DFT results

formula	case	theory	remark	assigned motion's contribution to the vibrational band [%]
OH-terminated α-cristobalite SiO2(101) with 4.9 single Si-OH groups per nm²	band of the rock of CH2 bonded to two C (the higher in wavenumber of 2 such; one mode per cell) at the reacting site after the step Ru(chd)(CO)3 → Ru(chd)(CO)2* + CO (chd = 1,3-cyclohexadiene), cell covering 1.6 square nanometres	r2SCAN+rVV10	the product may have lower forms	68